First-principles data

Formula; Case; Method; Remark; Result
adsorbed SiN(CH3)2 on the Ru/Si-terminated (110) surface of CsCl-type RuSi; -; optB88-vdW//rev-vdW-DF2; the same calculation in rev-vdW-DF2 missed its lab check; E_f (vs. CH4(g), NH3(g), SiH4(g), H2(g)) 0.42 eV
GaAs; Sr-for-Ga substitution, relaxed off-site Sr configuration, -1 charge state; DFT (PBEsol); from a small supercell, whose images affect the defect strongly; "strontium–arsenic separation (3 closest As atoms neighbouring Sr or its initial position) 2.89 angstrom; Sr–As distance (4th nearest As among the neighbors of Sr and of its original site) 2.92 angstrom"
amorphous InGaZnO4 surface with OH at an areal density of 6.9 nm⁻²; In atom (bonded to 3 Cl, and to 2 O of the surface) of intact adsorbed InCl3, 0.86 nm⁻² coverage; r2SCAN ΔSCF on r2SCAN+rVV10 geometries; "its lab check passed, but had no case like this; one small patch, and a learned potential made the glass; the surface is metastable, as it has a lower form; partly dissociated, with a bond stretched by over 18%; its calibration, in a metal, may not carry over; a bond of the surface opens"; In 3d5/2 BE (vs. E_vac of the adsorbate-free surface, one-point calibration to experiment) 450.32 eV
a-HfO2 slab with 6.7 surface OH per nm²; "reaction [C6H6N]* + Hf(OtBu)4 → OtBu* + [C6H6N]Hf(OtBu)3 (Hf(OtBu)4 = tetrakis(tert-butoxo)hafnium) at a full inhibitor layer of aniline (bound by aniline + OH* → C6H6N* + H2O; 4.2 per nm²), less one molecule per cell,, supercell area 1.19 nm², p_gas = 10 Pa"; transition-state theory on HSE06-D3(BJ)//r2SCAN+rVV10; "not checked against measurements; an unconfirmed saddle; crowded by its periodic images; one patch of a glass that a learned potential made; with estimated vibrations"; decadic logarithm of the rate coefficient in s⁻¹ for reaction out of the adsorbed state at 250 °C -9.4
amorphous In-Ga-Zn oxide (In:Ga:Zn = 3:1:1); "O atom (bonded to 4 In; 3.87 Å from the defect) at an O vacancy (charge 0; the missing O was bonded to 3 In and 1 Ga; nearest metals In at 2.1 Å, In at 2.1 Å, Ga at 2.2 Å, In at 2.4 Å and In at 2.6 Å)"; r2SCAN meta-GGA; "such values missed their lab check; a learned potential made the glass; it may ionize in a larger cell"; "¹⁷O quadrupolar coupling constant C_Q -2.21 MHz; asymmetry parameter η of the electric field gradient tensor 0.67"
elementary step CH3C(CH2)CC(CH2)CH3* + O* → CH3C(CH)CC(CH2)CH3* + OH* on Ru(10-11); -; optB88-vdW//rev-vdW-DF2; not checked against measurements; ΔE of reaction with adsorbates at infinite separation 0.19 eV
elementary step CH3C(CH)CH* + * → CH3CCH* + CH* on Mo(110); -; harmonic transition-state theory on rev-vdW-DF2; this method missed its lab check on barriers; "log10 kf(200 °C) in s⁻¹ 10.3; log10 kf(300 °C) in s⁻¹ 10.7; log10 kf(400 °C) in s⁻¹ 11.0; log10(k_rev/s⁻¹) at 300 °C, per site at unit coverages 0.2"
bare GaN(10-10) surface; "O atom (in Cl2MoO2; bonded to Mo, and to Ga of the surface) of reacted MoO2Cl2 (split into ClMoO2 (on Ga and N) and Cl (on Ga)), 1.01 nm⁻² coverage"; PBEsol ΔSCF on r2SCAN+rVV10 geometries; "its lab check passed, but had no case like this; other products may be lower; less sure, as electrons probably drifted into a level that the hole pulls down"; O 1s BE (vs. E_vac of the adsorbate-free surface, one-point calibration to experiment) 536.26 eV
amorphous In-Ga-Zn-O (In:Ga:Zn = 1:2:1); "O atom (bonded to 1 In, 1 Ga and 1 Zn; to 1 In, 1 Ga and 2 Zn without the defect; 3.39 Å from the defect) at interstitial H (charge +1; as a hydroxyl; nearest metals Zn at 2.4 Å, In at 2.6 Å, In at 2.6 Å, Ga at 2.9 Å and Ga at 3.0 Å)"; LAK on r2SCAN geometries; "such values missed their lab check; a learned potential made the glass"; ¹⁷O quadrupolar coupling constant C_Q 4.93 MHz
reaction cyclo[CH(SiCl2)CHCHCHCH]* → cyclo[CH(SiCl)CHCHCHCH]* + Cl* on Si-terminated ZrSi2(021) (axes c < a < b); -; RPBE//rev-vdW-DF2; not checked against measurements; ΔE of reaction with adsorbates at infinite separation -0.64 eV
TiN(111) with a complete O monolayer at the would-be N positions and 1/3 ML of H bound to O; "C atom (in C6H18HfN3; bonded to 3 H and N; one of 6 alike) of the adsorbed product of the step O-H* + Hf(NMe2)4 → O-Hf(NMe2)3* + HNMe2, 1.08 nm⁻² coverage"; PBEsol ΔSCF on r2SCAN+rVV10 geometries; "not checked against measurements; an idealized termination; the product may have lower forms; the hole is probably overscreened in this small cell"; C 1s core-level shift (CLS) referenced to C with 3 H and one N as neighbors in the free Hf(NMe2)4 molecule, with the adsorbate-free substrate's work function added -1.21 eV
alpha-Al2O3; W interstitial, charge +1, spin 1/2, about Ci symmetry, nucleus: W with 6 O at 2.13 to 2.15 Å and 2 Al at 2.28 Å, part of the defect and with the most spin; PBEsol on HSE06 geometries; "transition-metal guests' couplings missed their lab check; much of the isotropic part may be the PAW potential's error; the PAW potential made test molecules' isotropic parts too large; the orbital term is left out, and may be large; the isotropic part lacks core polarization"; ¹⁸³W isotropic hyperfine coupling constant -126 MHz
pristine copper (111) substrate; B atom (bonded to 2 Cl, and to 2 Cu of the surface) of intact adsorbed BCl2, 1.14 nm⁻² coverage; PBEsol ΔSCF on r2SCAN+rVV10 geometries; its lab check passed, but had no case like this; binding energy Eb of the boron 1s level with respect to the Fermi energy after calibration to one experimental line 190.53 eV
amorphous In-Ga-Zn-O (In:Ga:Zn = 1:1:2); "Zn atom (bonded to 4 O; 2.59 Å from the defect) at interstitial H (charge +1; as a hydroxyl; nearest metals Ga at 2.5 Å, Zn at 2.6 Å, Zn at 2.6 Å, Ga at 2.7 Å and In at 2.7 Å)"; HSE06 on r2SCAN geometries; "such values missed their lab check; a learned potential made the glass; the sign means little, as η is near 1"; ⁶⁷Zn C_Q -15.8 MHz
amorphous In-Ga-Zn-O (In:Ga:Zn = 1:3:2); "Zn atom (bonded to 5 O; to 4 O without the defect; 3.87 Å from the defect) at interstitial H (charge -1; as a hydroxyl; nearest metals Ga at 2.3 Å, Zn at 2.5 Å, Ga at 2.8 Å, Zn at 2.8 Å and Ga at 2.9 Å)"; LAK on r2SCAN geometries; "such values missed their lab check; a learned potential made the glass; metals trap two of the electrons, and in HSE06 such forms are almost never as stable as charge +1"; ⁶⁷Zn C_Q 9.7 MHz
the gas-phase dissociation Y(iPr-fmd)2 → Y(iPr-fmd) + iPr-fmd; iPr-fmd: N,N'-diisopropylformamidinato; r2SCAN-D4//ωB97X-D3(BJ); not checked against measurements; D_0 4.84 eV
ZnO; N–N defect pair (N_O–N_O), charge -1, spin 1/2, about Cs symmetry, nucleus: Zn with 1 N at 1.96 Å and 3 O at 1.98 to 2.00 Å, 1.96 Å from the atom with the most spin; HSE06 hybrid DFT; -; "quadrupole coupling constant of ⁶⁷Zn -9.89 MHz; ηQ 0.38; Voronoi spin population of the atom 0.033 electrons; s-orbital spin population in the atom's PAW sphere 0.005 electrons; p contribution to the site's PAW-sphere spin magnetisation 0.014 electrons; Nd↑ − Nd↓ in the atom's PAW sphere 0.015 electrons"
SiF2I* → SiFI* + F* on the Si-terminated tetragonal WSi2(112) surface; -; rev-vdW-DF2; not checked against measurements; ΔE of reaction with adsorbates at infinite separation -0.28 eV
tetragonal (P42/nmc) ZrO2 with Al on 6.25% of the cation sites, Ge on 3.12% of the cation sites and compensating vacancies on 1.56% of the O sites; stress-free, one quasi-random Zr29Al2GeO63 cell; HSE06 on r2SCAN+rVV10 geometries; "the same calculation in r2SCAN+rVV10 missed its lab check; the polar phase is strongly distorted"; energy difference from the polar Pca2_1 phase, E − E(Pca2_1) -22.4 meV per formula unit
hydrolysis of Si(OSiH3)(OH)2–OSiH3 (a cluster mimicking SiO2) at the Si–O bond promoted by H2SO4(aq); explicit solvation by 3 extra waters, 1 molar etchant in preassociated form, associative channel; ωB97M-V/C-PCM//B3LYP-D4; this method missed its lab check; "Gibbs free energy of association of the separated reactants into the reactant complex at 25 °C 12.8 kJ/mol; activation free energy from the separated reactants to the first transition state (Si–O bond formation) at 25 °C 70.3 kJ/mol; ΔG of the first intermediate (adduct) vs. separated reactants at 25 °C 64.7 kJ/mol; Gibbs free energy of TS2 (2 H transfers) relative to the separated reactants at 25 °C 72.2 kJ/mol; Gibbs free energy of the second intermediate (adduct) relative to the separated reactants at 25 °C 63.3 kJ/mol; free energy of the third transition state (Si-O bond breaking with hydrogen transfer) with respect to the isolated reactants at 25 °C 67.3 kJ/mol"
the reaction CHCHCHCC* → CHCHCH* + C2* on Ni-terminated δ-Ni2Si(100) (axes b < a < c); -; rev-vdW-DF2; this method missed its lab check; energy barrier for the surface reaction from the adsorbed initial state 1.33 eV
gaseous CuF2; name: copper difluoride; ωB97M-V//ωB97X-D3(BJ); "not checked against measurements; a ground state's spin is unsure"; IE_ad 13.10 eV
Si; Fe–Ga defect pair (Fe_i–Ga_Si), charge +1, spin 2, about Cs symmetry, nucleus: Si with 3 Si at 2.35 to 2.40 Å, 1 Ga at 2.49 Å and 1 Fe at 2.62 Å, 2.62 Å from the atom with the most spin, mean of 2 alike; HSE06 hybrid DFT; -; "Voronoi spin population of the atom 0.082 electrons; s-orbital spin population in the atom's PAW sphere 0.005 electrons; p contribution to the site's PAW-sphere spin magnetisation 0.034 electrons; Nd↑ − Nd↓ in the atom's PAW sphere 0.001 electrons"
adsorbed TiCl4 on a bare monoclinic ZrO2 (-111) surface; 0.75 intact molecules per nm²; rev-vdW-DF2//r2SCAN+rVV10; not checked against measurements; adsorption energy (negative if bound) -2.56 eV